{"compound": "CsCl-type RuZr", "system": "(001) plane strained biaxially by +1.5%", "method": "r2SCAN", "remark": "without LO-TO splitting", "highest phonon wavenumber at q = 0 (without LO–TO splitting) [cm⁻¹]": 179}
{"compound": "c-AsB", "system": "-0.75% [110] uniaxial strain", "method": "PBEsol", "energy difference ΔE with respect to the unstrained lattice [meV atom⁻¹]": 0.759, "σ (uniaxial, tension positive) [GPa]": -2.332}
{"compound": "rutile O2Os", "method": "vdW-DF-C09", "heat of formation [eV atom⁻¹]": -1.16, "experiment": "formation enthalpy -70.4 kcal/mol (298 K)"}
{"compound": "zincblende InP", "method": "PBEsol+D3(BJ)", "calculated electronic band gap [eV]": 0.73, "experiment": "band gap 1.35 eV (300 K)"}